Simulation summary

According to r²SCANh, Ba₂GeO₁₂Pb₂Ti₃ (R3m) (remark: without LO-TO splitting) has a highest-frequency Γ mode without LO–TO splitting of 803 cm⁻¹.

According to r²SCANh, MgGa(CN₂)₂(OH) (P1) (remark: without LO-TO splitting) has a highest-frequency Γ mode without LO–TO splitting of 3778 cm⁻¹.

At the r2SCAN level, Be₃O₄Sr (P6̄2c) (remark: without LO-TO splitting) shows a highest-frequency Γ mode without LO–TO splitting of 1004 cm⁻¹.

According to r2SCAN, Ca₂O₁₆Zr₇ (P1) (remark: without LO-TO splitting) has a highest-frequency Γ mode without LO–TO splitting of 766 cm⁻¹.

According to HSE06, Al₁₀Cs₂Ge₉HfO₄₀Tl₈ (P4̄) (remark: without LO-TO splitting) has a highest-frequency Γ mode without LO–TO splitting of 976 cm⁻¹.

At the HSE06 level, GdB3O6 (P-1) (remark: without LO-TO splitting) shows a highest-frequency Γ mode without LO–TO splitting of 1551 cm⁻¹.

According to PBEsol, CLi₂O₂Sc₂ (R3̄m) (remark: without LO-TO splitting) has a highest-frequency Γ mode without LO–TO splitting of 699 cm⁻¹.

According to r2SCAN, Cu3In2AlO6 (C2/m) (remark: without LO-TO splitting) has a highest-frequency Γ mode without LO–TO splitting of 707 cm⁻¹.

According to r2SCAN, BaSr2Be4Si4B4O21 (Pmn21) (remark: without LO-TO splitting) has a highest-frequency Γ mode without LO–TO splitting of 1316 cm⁻¹.

According to r²SCAN+U, rutile (titanium dioxide) (remark: without LO-TO splitting) has a highest-frequency Γ mode without LO–TO splitting of 811 cm⁻¹. In the lab, it shows a highest zone-centre phonon of 826 cm⁻¹ (rutile, single crystal, B2g mode).

At the r2SCAN level, Cd2Si2As3P (C2) (remark: without LO-TO splitting) shows a highest-frequency Γ mode without LO–TO splitting of 452 cm⁻¹.

At the r²SCAN+U level, CuGd₂O₆Ti (P2₁/c) (remark: without LO-TO splitting) shows a highest-frequency Γ mode without LO–TO splitting of 727 cm⁻¹.

At the HSEsol level, AlBCaO₄ (Ccc2) (remark: without LO-TO splitting) shows a highest-frequency Γ mode without LO–TO splitting of 1417 cm⁻¹.

At the r²SCAN+rVV10 level, O₁₀SbV₃ (P4/n) (remark: without LO-TO splitting) shows a highest-frequency Γ mode without LO–TO splitting of 968 cm⁻¹.

According to r2SCAN, Sc2Al4WO12 (R-3) (remark: without LO-TO splitting) has a highest-frequency Γ mode without LO–TO splitting of 884 cm⁻¹.

According to r²SCAN+U, CuGdLaO₆Ti (P2₁) (remark: without LO-TO splitting) has a highest-frequency Γ mode without LO–TO splitting of 744 cm⁻¹.

At the r2SCAN level, MgGa6Al5Nb3O24 (Cm) (remark: without LO-TO splitting) shows a highest-frequency Γ mode without LO–TO splitting of 850 cm⁻¹.

According to HSEsol, fergusonite yttrium niobate (C2/c) (remark: without LO-TO splitting) has a highest-frequency Γ mode without LO–TO splitting of 839 cm⁻¹. In experiments on YNbO4 (C2/c), the highest zone-centre phonon is 815 cm⁻¹ (M fergusonite (monoclinic), powder, Raman-active modes only, Raman spectroscopy).

At the r2SCAN level, GeO₆Si₂ (C2) (remark: without LO-TO splitting) shows a highest-frequency Γ mode without LO–TO splitting of 1120 cm⁻¹.

According to r²SCAN+U, Nb₃O₂₀V₅ (P1) (remark: without LO-TO splitting) has a highest-frequency Γ mode without LO–TO splitting of 1040 cm⁻¹.

According to r²SCAN+rVV10, CsPaI6 (R-3m) (remark: without LO-TO splitting) has a highest-frequency Γ mode without LO–TO splitting of 169 cm⁻¹.

According to r²SCANh, Ga₂Te (P4₂/ncm) (remark: without LO-TO splitting) has a highest-frequency Γ mode without LO–TO splitting of 304 cm⁻¹.

According to r²SCAN0, Ca₂O₈Zr₃ (C2/m) (remark: without LO-TO splitting) has a highest-frequency Γ mode without LO–TO splitting of 668 cm⁻¹.

At the HSEsol level, In2AlAs3 (I-4m2) (remark: without LO-TO splitting) shows a highest-frequency Γ mode without LO–TO splitting of 357 cm⁻¹.